First-principles data

molybdenum(IV) telluride [Cmce] by r2SCAN+rVV10 shifted to the HSE06 gap → calculated energy difference ΔE (absorption onset minus band gap) 0.11 eV, energy at which direct absorption first reaches 10 per micrometre 1.51 eV, direct-transition absorption coefficient α(589 nm) 33 per μm, η_max of an ideal 0.5 μm thick solar cell (direct transitions only) 29.3 %
C11H9Cl2NO5 [P-1] by r2SCAN+rVV10 shifted to the HSE06 gap → calculated energy difference ΔE (absorption onset minus band gap) 0.00 eV, energy at which direct absorption first reaches 10 per micrometre 2.40 eV, direct-transition absorption coefficient α(589 nm) 0.00 per μm, η_max of an ideal 0.5 μm thick solar cell (direct transitions only) 10.5 %
ULa2Rb2S6 [C2/m] by r2SCAN+rVV10 shifted to the HSE06 gap → calculated energy difference ΔE (absorption onset minus band gap) 0.74 eV, energy at which direct absorption first reaches 10 per micrometre 4.49 eV, direct-transition absorption coefficient α(589 nm) 0.00 per μm, η_max of an ideal 0.5 μm thick solar cell (direct transitions only) 2.8 %
Sn2VF6 [C2/m] by r2SCAN+U+rVV10 shifted to the HSE06 gap → calculated energy difference ΔE (absorption onset minus band gap) 0.37 eV, energy at which direct absorption first reaches 10 per micrometre 5.41 eV, direct-transition absorption coefficient α(589 nm) 0.00 per μm, η_max of an ideal 0.5 μm thick solar cell (direct transitions only) 9.1 %
Cs3LaCe2Te6 [C2/m] by r2SCAN+rVV10 shifted to the HSE06 gap → calculated energy difference ΔE (absorption onset minus band gap) 1.33 eV, energy at which direct absorption first reaches 10 per micrometre 3.90 eV, direct-transition absorption coefficient α(589 nm) 0.00 per μm, η_max of an ideal 0.5 μm thick solar cell (direct transitions only) 3.1 %
HgRb2BrCl3 [Immm] by r2SCAN+rVV10 shifted to the HSE06 gap → calculated energy difference ΔE (absorption onset minus band gap) 1.50 eV, energy at which direct absorption first reaches 10 per micrometre 3.80 eV, direct-transition absorption coefficient α(589 nm) 0.00 per μm, η_max of an ideal 0.5 μm thick solar cell (direct transitions only) 0.4 %
Fr2GeTe3O12 [R-3m] by r2SCAN shifted to the HSE06 gap → calculated energy difference ΔE (absorption onset minus band gap) 0.77 eV, energy at which direct absorption first reaches 10 per micrometre 4.36 eV, direct-transition absorption coefficient α(589 nm) 0.00 per μm, η_max of an ideal 0.5 μm thick solar cell (direct transitions only) 3.5 %
Gd2TeS2 [P-3m1] by r2SCAN+rVV10 shifted to the HSE06 gap → calculated energy difference ΔE (absorption onset minus band gap) 0.33 eV, energy at which direct absorption first reaches 10 per micrometre 3.09 eV, direct-transition absorption coefficient α(589 nm) 0.00 per μm, η_max of an ideal 0.5 μm thick solar cell (direct transitions only) 7.0 %
AlCrV [I4mm] by r2SCAN shifted to the HSE06 gap → calculated energy difference ΔE (absorption onset minus band gap) 0.26 eV, energy at which direct absorption first reaches 10 per micrometre 1.68 eV, direct-transition absorption coefficient α(589 nm) 36 per μm, η_max of an ideal 0.5 μm thick solar cell (direct transitions only) 22.8 %
ZrGeTeSe3 [Cmc21] by r2SCAN+rVV10 shifted to the HSE06 gap → calculated energy difference ΔE (absorption onset minus band gap) 0.44 eV, energy at which direct absorption first reaches 10 per micrometre 2.16 eV, direct-transition absorption coefficient α(589 nm) 8.4 per μm, η_max of an ideal 0.5 μm thick solar cell (direct transitions only) 19.6 %
Mn2PbRbCl8 [P-3] by r2SCAN+U+rVV10 shifted to the HSE06 gap → calculated energy difference ΔE (absorption onset minus band gap) 0.15 eV, energy at which direct absorption first reaches 10 per micrometre 0.87 eV, direct-transition absorption coefficient α(589 nm) 8.2 per μm, η_max of an ideal 0.5 μm thick solar cell (direct transitions only) 18.2 %
Sr3Po2Se [P-3m1] by r2SCAN shifted to the HSE06 gap+SOC → calculated energy difference ΔE (absorption onset minus band gap) 0.63 eV, energy at which direct absorption first reaches 10 per micrometre 2.50 eV, direct-transition absorption coefficient α(589 nm) 1.2 per μm, η_max of an ideal 0.5 μm thick solar cell (direct transitions only) 15.6 %
Cu4Mo5O17 [P-1] by r2SCAN shifted to the HSE06 gap → calculated energy difference ΔE (absorption onset minus band gap) 0.10 eV, energy at which direct absorption first reaches 10 per micrometre 2.00 eV, direct-transition absorption coefficient α(589 nm) 18 per μm, η_max of an ideal 0.5 μm thick solar cell (direct transitions only) 26.4 %
AuCsC2 [P4/mmm] by r2SCAN shifted to the HSE06 gap → calculated energy difference ΔE (absorption onset minus band gap) 0.00 eV, energy at which direct absorption first reaches 10 per micrometre 3.05 eV, direct-transition absorption coefficient α(589 nm) 0.00 per μm, η_max of an ideal 0.5 μm thick solar cell (direct transitions only) 7.3 %
PtMnI6 [P-31m] by r2SCAN+U+rVV10 shifted to the HSE06 gap → calculated energy difference ΔE (absorption onset minus band gap) 0.22 eV, energy at which direct absorption first reaches 10 per micrometre 1.87 eV, direct-transition absorption coefficient α(589 nm) 16 per μm, η_max of an ideal 0.5 μm thick solar cell (direct transitions only) 23.7 %
Pu2CuAgO8 [P-1] by r2SCAN shifted to the HSE06 gap → calculated energy difference ΔE (absorption onset minus band gap) 0.00 eV, energy at which direct absorption first reaches 10 per micrometre 1.85 eV, η_max of an ideal 0.5 μm thick solar cell (direct transitions only) 26.3 %